thermal ALD of Al3Sc on Al/Sc-terminated Al3Sc(111) using ScCl3 and then Al(C2H5)3, doses: 10 Pa for 2 s then 100 Pa for 10 s, with 5 s purges | a mean-field microkinetic model on RPBE//rev-vdW-DF2 (worse than guessing on published processes) (remark: this model missed its lab check; no growth of Al3Sc; that may be false, as this functional puts deposition too far uphill) | net Al atom uptake per ALD cycle at 100 °C 0.00 atoms/nm² | net Sc atom uptake per ALD cycle at 100 °C 0.00 atoms/nm²
CH3C(O)O adsorbed on Rh(211) | r²SCAN+rVV10//rev-vdW-DF2 (remark: the same calculation in rev-vdW-DF2 missed its lab check; the slab's lower magnetic state isn't used) | formation energy relative to CH4(g), H2O(g) and H2(g) 1.11 eV
Al (Fm-3m), stretched along [111] with all other stress components relaxed to a constant 4 GPa hydrostatic pressure, stress and strain in excess of their hydrostatic values | r2SCAN meta-GGA | transverse strain along [1-10] at 1% tensile strain -0.3 % | transverse strain along [1-10] at 2.5% tensile strain -0.6 % | transverse strain along [1-10] at 5% tensile strain -1.2 % | transverse strain along [1-10] at 7.5% tensile strain -1.6 % | transverse strain along [1-10] at 10% tensile strain -2.0 % | transverse strain along [1-10] at 12.5% tensile strain -2.3 %
NH2 on α-cristobalite SiO2(101) with 4.9 single silanols per nm², undissociated, 0.61 molecules/nm² | HSE06-D3//r²SCAN+rVV10 (remark: the same calculation in r2SCAN+rVV10 missed its lab check) | binding energy to the surface (negative if bound) -0.59 eV
atomic O adsorbed on bare NiSi(010), in the setting Pnma, whose b is the shortest axis, coverage of 0.89 × 10¹⁴ cm⁻² | r²SCAN+rVV10 (remark: the thin slab distorts; the surface is metastable, as it has a lower form; a bond of the surface opens) | net Bader charge of the adsorbate -1.63 e | work function change upon adsorption 0.21 eV | absolute Hirshfeld spin moment of the adsorbate 0.00 μB
MoN(CO) adsorbed on Mo(110) | rev-vdW-DF2 | Mo–N bond distance in the adsorbate 2.04 Å
clean (110)-oriented RuAl surface, C atom (bonded to 3 H and C; one of 4 alike) of intact adsorbed SiH3(NiPr2), coverage 1.00 × 10¹⁴ cm⁻² | r²SCAN on r²SCAN+rVV10 geometries (remark: at best metastable, as a reacted form is lower; the hole is probably overscreened in this small cell) | QTAIM charge of C in the presence of the core hole, including the hole's charge -1.12 e | core-hole-induced increase in the adsorbate's Bader electron count (overestimates CT) 0.37
one Ne atom on free-standing monolayer 1T-HfS2 with one S vacancy in the upper face | transition-state theory on HSE06-D3(BJ) on r²SCAN+rVV10 geometries (remark: not checked against measurements; rough, by a factor of ten or more; no tunnelling) | log10(k/s⁻¹) for crossing the permeation barrier, per pore, from the gas at 1 bar and 25 °C -56.0 | log10(k/s⁻¹) for crossing the permeation barrier, per pore, from the gas at 1 bar and 400 °C -21.4
O vacancy–N complex near the amorphous Al2O3/bixbyite In2O3(001) interface, 5.2 angstroms inside the Al2O3 (amorphous) from interface 1 | HSE06 hybrid DFT (remark: one site in one model) | spin-only total magnetic moment of the supercell, charge state +1 0.00 μB | shortest bond length of the N atom, to O, charge state +1 1.532 Å | IAO partial charge on N (charge state +1) -0.69 e
monoclinic ZrO2 (P21/c), N in an interstitial position, charge 0, spin 1/2, about C1 symmetry, nucleus: Zr with 7 O at 2.08 to 2.32 Å and 1 N at 2.22 Å, 2.22 Å from the atom with the most spin | DD-PBE0 on HSE06 geometries (remark: this charge is never the stable one; the isotropic part lacks core polarization) | anisotropic component (A∥ − A_iso)/2 of the ⁹¹Zr hyperfine tensor -0.20 MHz
amorphous Al2O3 with 7.2 F per nm², ligand transfer F* + SiCl4 → Cl* + SiFCl3, which hands Cl to a top Al atom (originally bonded to 2 O and 2 F), 1.11 nm² cell | r²SCAN+rVV10 (remark: one patch of a glass that a learned potential made; the surface is metastable, as it has a lower form) | r(Cl-Al) at the TS, bond formed 2.42 Å | r(Si-F) at the TS, bond formed 2.14 Å | Si-Cl separation at the saddle point (bond broken in the reaction) 2.15 Å | F-Al separation at the saddle point (bond broken in the reaction) 1.75 Å | lower limit of the imaginary vibrational frequency at the transition state 77 cm-1
gaseous In(EtCp)Me2⁺, doublet, rearranged, cation of: (ethylcyclopentadienyl)dimethylindium | ωB97X-D3(BJ) | In Hirshfeld charge 0.67 e | integrated spin density on the In atom (Hirshfeld partitioning) 0.02
gas-phase reaction Si(CH3)3(NHSi(CH3)3) + Si(O)(OSiH3)2 → Si(CH3)3(NHSi(OSiH3)2(OSi(CH3)3)), second reactant: a molecular model of a silanone, which is an Si=O; surface modeled: silica | r²SCAN-D4//ωB97X-D3(BJ) (remark: not checked against measurements) | molar reaction enthalpy ΔrH at T = 298 K -336.4 kJ mol⁻¹
dissociative (e,2e) ionization of gas-phase C7F8 to CF3⁺ and neutral C6F5, parent molecule: octafluorotoluene | B2GP-PLYP-D3(BJ)//ωB97X-D3(BJ) (remark: this method's mean absolute error is over its lab check's limit) | 0 K thermochemical threshold energy 13.65 eV
wurtzite GaN (P63mc), native Ga interstitial, net spin moment: 0 μB for charge +3, 1 μB for charge +2 | r2SCAN meta-GGA (remark: from an extrapolated curve; such values missed their lab check) | energy released on relaxing charge state +2 from the equilibrium geometry of charge state +3 to its own 0.72 eV | Huang–Rhys factor in charge state +2, starting from the geometry of charge state +3 23
uncovered (111) face of copper, surface Cu atom (bonded to 9 Cu, and to Cl and Mo of the adsorbate; 0.1 Å above the adsorbate-free surface's top heavy atom; one of 2 alike) beside the adsorbed product of the step MoCl5 → MoCl4* + Cl*, coverage 1.14 × 10¹⁴ cm⁻² | RPBE ΔSCF on r²SCAN+rVV10 geometries (remark: its lab check passed, but had no case like this; the product may have lower forms) | copper 2p3/2 electron binding energy below the Fermi level after calibration against a single experimental peak 932.67 eV | Cu 2p3/2 core-level shift with respect to the substrate line -0.14 eV